Calculations on Ag4CdHgS4Se4Sn2 (space group #1) with GGA-PBEsol yield an energy of mixing from Ag2CdSnS2Se2 and Ag2HgSnS2Se2 in the C2 structure of -0.027 meV/atom.